Computed values

r2SCAN gives tetragonal HfZrSn [P4/nmm, tetragonal] a frequency of the lowest Γ-point optical mode (negative values denote imaginary frequencies) of 78.26 cm⁻¹.
r2SCAN gives anti-K2NiF4-type Ca4Bi2O (+1.5% [100]/[001] shear strain) a frequency of the lowest Γ-point optical mode (negative values denote imaginary frequencies) of 54.75 cm⁻¹, an average high-frequency dielectric constant of 8.691 and a zero-frequency electronic refractive index (directional average) of 2.948.
HSE06 gives rhombohedral Na2TiTeO6 [R3, rhombohedral] a frequency of the lowest Γ-point optical mode (negative values denote imaginary frequencies) of 158.8 cm⁻¹.
BEEF-vdW predicts that trigonal Na2BaO2 [P-3m1, trigonal] has a frequency of the lowest Γ-point optical mode (negative values denote imaginary frequencies) of 91.17 cm⁻¹.